Calculated properties

Crystal; Space group; System; Functional; Remark; Result
Ag6Al; R-3; -; DFT-PBEsol; -; "density of states within about 0.2 eV of the Fermi level 0.307 states/eV per atom; shear modulus (Hill average) 28.10 GPa; Young's modulus (Hill average) 78.16 GPa; elastic constant C11 172.6 GPa; elastic constant C12 99.57 GPa; elastic constant C13 84.87 GPa"
europium cadmium antimonide EuCd2Sb2; P-3m1; (0001) surface plane, thickness t = 22.3 Å; PBEsol+SOC; doubtful; density of states within about 0.2 eV of the Fermi level 0.855 states/eV per atom
intermetallic Au2Zn2Al; -; (010)-cut slab, slab thickness of about 14 Å, indexed in the ordered cell, Au atoms nearest the surface replaced with Pd; SG4; doubtful: the cells may differ in a second way, such as a distortion that only some of them made, so their differences needn't come from the stated change; density of states within about 0.2 eV of the Fermi level 0.312 states/eV per atom
intermetallic HfPtPdCu; I-4m2; -; DFT-PBEsol; -; "density of states within about 0.2 eV of the Fermi level 0.358 states/eV per atom; mean Fermi velocity 5.578 10⁵ m/s; shear modulus (Hill average) 78.94 GPa; Young's modulus (Hill average) 209.8 GPa; elastic constant C11 259.4 GPa; elastic constant C12 177.5 GPa"
iron aluminum silicide Fe2AlSi; P4/mmm; (110) surface plane, thickness t = 3.9 Å; HISS; -; "density of states within about 0.2 eV of the Fermi level 0.185 states/eV per atom; largest spin moment on one atom 2.900 μB"
gold copper silicide AuCuSi; F-43m; (110) surface plane, thickness t = 10.1 Å; DFT (LDA); doubtful; density of states within about 0.2 eV of the Fermi level 0.402 states/eV per atom
(010) intermetallic NbW3Mo6 surface; P2_1/m; thickness t = 8.9 Å; DFT-PBEsol; -; density of states within about 0.2 eV of the Fermi level 0.751 states/eV per atom
iridium palladium silicide IrPdSi2; P2_1/m; -; DFT-HSE06; -; density of states within about 0.2 eV of the Fermi level 0.141 states/eV per atom